{"formula": "LaBi2GaBr3", "sg": "P4/mmm, tetragonal", "xc": "PBEsol", "density of states within about 0.4 eV of the Fermi energy [states/eV per atom]": 0.464}
{"formula": "B1 ZrC", "case": "(001) surface plane, 11.8 Å thin film", "experiment": "ZrC (Fm-3m): mean surface energy 0.9 J/m²", "xc": "RPBE", "remark": "doubtful: it includes the strain energy of another functional's geometry", "E_surf [J/m2]": 1.40}
{"formula": "CuPt-ordered InSb0.5As0.5", "case": "(11-20) surface plane, 9.1 Å thin film", "xc": "HSE06+D3(BJ)", "electron affinity (EA) [eV]": 3.87}
{"formula": "wurtzite BAs", "case": "point defect B_As (q = 0), 36-atom simulation cell, As-rich chemical potentials", "xc": "SCAN", "remark": "doubtful: it includes the strain energy of another functional's geometry", "formation energy E_f [eV]": 3.12}